{"formula": "clean (100) surface of TiN", "case": "reaction Ru(dmbd)(CO)3 → Ru(dmbd)(CO)2* + CO* (Ru(dmbd)(CO)3 = tricarbonyl(2,3-dimethylbutadiene)ruthenium) at a full inhibitor layer of butanal (bound by butanal → C4H7O* + ½ H2; 5.6 per nm²), less one molecule per cell,, 10 Pa gas pressure, 1.78 nm² cell", "xc": "transition-state theory on rev-vdW-DF2//r2SCAN+rVV10", "remark": "not checked against measurements; a higher saddle may lie on the way; a spectator ligand has slipped on or left its metal; a structure isn't fully relaxed; from a constrained structure, not a true saddle; its electronic state is in doubt; the product can fall back, so it assumes a further step that takes 1 s; with estimated vibrations", "common logarithm of the net per-site reaction rate in s⁻¹ at 150 °C, competition from other reactions ignored": -34.6, "common logarithm of the net per-site reaction rate in s⁻¹ at 250 °C, competition from other reactions ignored": -31.2, "common logarithm of the net per-site reaction rate in s⁻¹ at 350 °C, competition from other reactions ignored": -28.8}
{"formula": "thermal ALD of RhSi on Si-terminated MnP-type RhSi(011) (axes b < a < c) from [RhCl(CO)2]2, then SiH3N(CH3)2", "case": "doses: 10 Pa for 2 s then 100 Pa for 10 s, with 5 s purges", "xc": "a mean-field microkinetic model on rev-vdW-DF2 (worse than guessing on published processes)", "remark": "this model missed its lab check; growth from the precursor alone may be false; the model has no sink for the precursor's carbon, so any that stays limits growth; some by-products' volatility is assumed; saturation is unsure, as dense layers rebuild the surface; no growth of RhSi, with solid C favoured; that may be false, as this functional puts deposition too far uphill", "net Rh growth per cycle at 100 °C [atoms/nm²]": 0.00, "net Si growth per cycle at 100 °C [atoms/nm²]": 0.00}
{"formula": "amorphous In-Zn mixed oxide with a molar In-to-Zn ratio of 1:5", "case": "O atom (bonded to 1 In and 3 Zn; 2.83 Å from the defect) at interstitial H (charge +1; as a hydroxyl; nearest metals Zn at 2.4 Å, Zn at 2.4 Å, Zn at 2.4 Å, Zn at 2.5 Å and Zn at 2.5 Å)", "xc": "r²SCAN", "remark": "such values missed their lab check; a learned potential made the glass; the sign means little, as η is near 1", "¹⁷O quadrupolar coupling constant C_Q [MHz]": 2.25, "asymmetry η_Q of the quadrupole coupling tensor": 0.93}
{"formula": "AbC BcA stacking configuration of parallel bilayer HfS₂", "case": "site letters run upward through the stack, cations lowercase and anions uppercase", "xc": "r2SCAN+rVV10", "vertical distance between the nearest atomic planes of adjacent layers [Å]": 3.158, "frequency of the shearing vibration between rigid layers [cm^-1]": 10.7, "rigid-layer compressional mode frequency [cm^-1]": 29.8}